Calculations on V_O in a-In-Ga-O (In:Ga = 3:1) (180-atom supercell, sample 2) with DD-PBE0 + transition-state theory with r2SCAN prefactors (remark: a learned potential made the glass; not checked against measurements) yield a log10 of the diffusion pre-exponential factor D0 in cm²/s, charge state +2, 100 to 400 °C of -0.5.
Calculations on H_i in amorphous InGaZnO4 with a low mass density of 4.75 g/cm³ (168-atom supercell, sample 2) with r2SCAN + transition-state theory (remark: a learned potential made the glass; the activation energy is too high, to judge by measurements) yield a log10 of the diffusion pre-exponential factor D0 in cm²/s, charge state +1, 100 to 400 °C of -1.7.
With DD-PBE0 + transition-state theory with r2SCAN prefactors, we obtain for an O vacancy in amorphous In-Zn oxide (In:Zn = 1:2) (156-atom sample no. 1) (remark: a learned potential made the glass; not checked against measurements) a log10 of the diffusion pre-exponential factor D0 in cm²/s, charge state +2, 100 to 400 °C of -1.5.